Computed values

Crystal  Space group  Case  Functional  Result
CoCrGe2  P21, monoclinic  -3% uniaxial strain along [001]  vdW-DF2  net spin moment 0.26 μ_B/atom
NdNiPdAl3  P63/mmc, hexagonal  -1.5% biaxial strain in the (0001) plane  SevenNet-0 (machine-learned potential)  atomic volume 17.2 Å³/atom